When a Pt₂La₅(001) slab (space group C2/c) (3.6 Å thick layer) is calculated with SG4, the near-Fermi-level density of states (DOS, window half-width ≈ 0.2 eV) is 1.762 states/eV per atom. When the (010) surface of TiSiGe (space group Fdd2) (6.5 Å film) is calculated with LDA, the near-Fermi-level density of states (DOS, window half-width ≈ 0.2 eV) is 1.053 states/eV per atom. When a Mn₅V₄Nb(101) slab (space group P4/mmm) (8.5 Å thick layer) is calculated with GGA-PBEsol, the near-Fermi-level density of states (DOS, window half-width ≈ 0.2 eV) is 0.891 states/eV per atom. We ran MS0 on a film with its surfaces parallel to the (001) planes of Mo₂WNb₃ (thickness ≈ 14 Å, indexed as {110} in the underlying cubic cell, Ta substituted for the outermost Mo) and found that its near-Fermi-level density of states (DOS, window half-width ≈ 0.2 eV) is 0.775 states/eV per atom. We ran HSE on the (100) surface of BaLaAu4 (space group I-4m2) (8.4 Å film) and found that its near-Fermi-level density of states (DOS, window half-width ≈ 0.2 eV) is 0.425 states/eV per atom. When a Cu₇Ag₃(101) slab (space group P4/mmm) (8.4 Å thick layer) is calculated with LDA, the near-Fermi-level density of states (DOS, window half-width ≈ 0.2 eV) is 0.315 states/eV per atom. When a Mn₃Ti₂Si(101̄0) slab (space group P6₃/mmc) (8.2 Å thick layer) is calculated with r²SCAN (remark: doubtful), the near-Fermi-level density of states (DOS, window half-width ≈ 0.2 eV) is 0.984 states/eV per atom, the spin polarisation of the electronic states near the Fermi level is -17.08 % and the max. atomic spin moment ms is 3.839 Bohr magnetons. We ran rVV10 on a sheet of KOsOBr4 (space group C2/m) (2 layers) (remark: doubtful) and found that its near-Fermi-level density of states (DOS, window half-width ≈ 0.2 eV) is 0.970 states/eV per atom and its max. atomic spin moment ms is 0.000 Bohr magnetons. When an ordered ScSe₀.₈S₀.₂(010) slab (space group Immm) (10.7 Å thick layer) is calculated with GGA-PBEsol, the near-Fermi-level density of states (DOS, window half-width ≈ 0.2 eV) is 0.689 states/eV per atom. We ran mBEEF on the (11-20) surface of CaYPd4Al2 (space group P-6m2) (6.5 Å film) and found that its near-Fermi-level density of states (DOS, window half-width ≈ 0.2 eV) is 0.504 states/eV per atom. When the (100) surface of Zr5FePt2 (space group Pbam) (7.2 Å film) is calculated with LDA, the near-Fermi-level density of states (DOS, window half-width ≈ 0.2 eV) is 0.688 states/eV per atom. When an AlPdMg₂(0001) slab (space group P6₃/mmc) (12.9 Å thick layer) is calculated with mBEEF (remark: doubtful), the near-Fermi-level density of states (DOS, window half-width ≈ 0.2 eV) is 0.331 states/eV per atom. When a NiCo₂W(100) slab (space group I4̄m2) (7.1 Å thick layer) is calculated with r²SCAN, the near-Fermi-level density of states (DOS, window half-width ≈ 0.2 eV) is 0.719 states/eV per atom, the spin polarisation of the electronic states near the Fermi level is -26.97 % and the max. atomic spin moment ms is 1.897 Bohr magnetons. When an ordered Hf₀.₂₅Zr₀.₅Ti₀.₂₅N(112̄0) slab (space group P3m1) (4.6 Å thick layer) is calculated with rev-vdW-DF2, the near-Fermi-level density of states (DOS, window half-width ≈ 0.2 eV) is 0.644 states/eV per atom. When the (110) surface of VSnO4 (space group I41md) (6.9 Å film) is calculated with GGA-PBEsol, the near-Fermi-level density of states (DOS, window half-width ≈ 0.2 eV) is 0.256 states/eV per atom, the spin polarisation of the electronic states near the Fermi level is 40.96 % and the max. atomic spin moment ms is 0.957 Bohr magnetons. We ran PBEsol+D3(BJ) on an Au₃GeSb(100) slab (space group P1̄) (8.5 Å thick layer) and found that its near-Fermi-level density of states (DOS, window half-width ≈ 0.2 eV) is 0.335 states/eV per atom. When the (10-10) surface of Ni7Cu2 (space group P-62m) (11.7 Å film) is calculated with r²SCAN, the near-Fermi-level density of states (DOS, window half-width ≈ 0.2 eV) is 0.932 states/eV per atom, the spin polarisation of the electronic states near the Fermi level is -67.16 % and the max. atomic spin moment ms is 0.817 Bohr magnetons. We ran HSE on a Zn₄Pd₅Ta(110) slab (space group P4/mmm) (6.0 Å thick layer) and found that its near-Fermi-level density of states (DOS, window half-width ≈ 0.2 eV) is 0.266 states/eV per atom. We ran r²SCAN on Au₄Ta (space group I4/mmm) and found that its near-Fermi-level density of states (DOS, window half-width ≈ 0.2 eV) is 0.407 states/eV per atom. When a PtSr₂I(010) slab (space group P2₁/m) (8.9 Å thick layer) is calculated with HSE, the near-Fermi-level density of states (DOS, window half-width ≈ 0.2 eV) is 0.293 states/eV per atom. When an Au₃Pt(110) slab (space group Pmmm) (4.6 Å thick layer) is calculated with HSE, the near-Fermi-level density of states (DOS, window half-width ≈ 0.2 eV) is 0.322 states/eV per atom. When a SnNbHf(100) slab (space group I4/mmm) (4.0 Å thick layer) is calculated with HSE, the near-Fermi-level density of states (DOS, window half-width ≈ 0.2 eV) is 0.949 states/eV per atom. When a Ni₆W₇(101̄1) slab (space group R3̄m) (8.1 Å thick layer) is calculated with GGA-PBEsol, the near-Fermi-level density of states (DOS, window half-width ≈ 0.2 eV) is 1.042 states/eV per atom. We ran r²SCAN on V4CrCo (space group P4/mmm) and found that its near-Fermi-level density of states (DOS, window half-width ≈ 0.2 eV) is 0.849 states/eV per atom.